Simulation summary

| Compound | Symmetry | Case | Functional | Density of states within about 0.2 eV of the Fermi energy [states/eV per atom] |
|---|---|---|---|---|
| monoclinic Ta3Ir2PdGaAlIn | Pm | uniaxially strained by +1.5% along [001] | SCAN | 0.442 |